the gas-phase reaction Ru(PhEt)(cod) → Ru(PhEt) + cod (PhEt: ethylbenzene, cod: 1,5-cyclooctadiene) was studied in a collision-limit estimate on CCSD(T)//PBE0-D3(BJ) (remark: not checked against measurements), where its upper-limit estimate of log10(k∞ / s⁻¹) at T = 200 °C equals -21.7, its upper-limit estimate of log10(k∞ / s⁻¹) at T = 300 °C equals -14.1 and its upper-limit estimate of log10(k∞ / s⁻¹) at T = 400 °C equals -8.8.
the gas-phase reaction SiH3(NEtMe) → SiH3 + NEtMe was studied in a collision-limit estimate on PBE0-D3(BJ) (remark: not checked against measurements), where its upper-limit estimate of log10(k∞ / s⁻¹) at T = 200 °C equals -19.9, its upper-limit estimate of log10(k∞ / s⁻¹) at T = 300 °C equals -13.2 and its upper-limit estimate of log10(k∞ / s⁻¹) at T = 400 °C equals -8.5.
the gas-phase reaction InH3(NH3) → InH3 + NH3 was studied in a collision-limit estimate on ωB97M-V//PBE0-D3(BJ) (remark: not checked against measurements), where its upper-limit estimate of log10(k∞ / s⁻¹) at T = 200 °C equals 8.4, its upper-limit estimate of log10(k∞ / s⁻¹) at T = 300 °C equals 9.7 and its upper-limit estimate of log10(k∞ / s⁻¹) at T = 400 °C equals 10.6.
the gas-phase reaction Ge(SiMe3)4 → Ge(SiMe3)3 + SiMe3 was studied in a collision-limit estimate on ωB97M(2)//PBE0-D3(BJ) (remark: not checked against measurements), where its upper-limit estimate of log10(k∞ / s⁻¹) at T = 200 °C equals -13.4, its upper-limit estimate of log10(k∞ / s⁻¹) at T = 300 °C equals -7.3 and its upper-limit estimate of log10(k∞ / s⁻¹) at T = 400 °C equals -3.0.
Within a collision-limit estimate on PBE0-D3(BJ), the gas-phase reaction Zn(vinyl)Cl → ZnCl + vinyl (remark: not checked against measurements) is found to have an upper-limit estimate of log10(k∞ / s⁻¹) at T = 200 °C of -17.8, an upper-limit estimate of log10(k∞ / s⁻¹) at T = 300 °C of -11.5 and an upper-limit estimate of log10(k∞ / s⁻¹) at T = 400 °C of -7.1.
Within a collision-limit estimate on CCSD(T)//PBE0-D3(BJ), the gas-phase reaction GeCl2(NCMe) → GeCl2 + MeCN (NCMe: acetonitrile) (remark: not checked against measurements) is found to have an upper-limit estimate of log10(k∞ / s⁻¹) at T = 200 °C of 11.9 and an upper-limit estimate of log10(k∞ / s⁻¹) at T = 300 °C of 12.7.
Within a collision-limit estimate on PBE0-D3(BJ), the gas-phase reaction PtBr → Pt + Br (remark: not checked against measurements; spin-orbit coupling is treated only roughly; a ground state's spin is unsure) is found to have an upper-limit estimate of log10(k∞ / s⁻¹) at T = 200 °C of -13.8, an upper-limit estimate of log10(k∞ / s⁻¹) at T = 300 °C of -8.8 and an upper-limit estimate of log10(k∞ / s⁻¹) at T = 400 °C of -5.3.
the gas-phase reaction SiCl2(thf) → SiCl2 + THF (thf: tetrahydrofuran) was studied in a collision-limit estimate on CCSD(T)//PBE0-D3(BJ) (remark: not checked against measurements), where its upper-limit estimate of log10(k∞ / s⁻¹) at T = 200 °C equals 10.1, its upper-limit estimate of log10(k∞ / s⁻¹) at T = 300 °C equals 11.5 and its upper-limit estimate of log10(k∞ / s⁻¹) at T = 400 °C equals 12.5.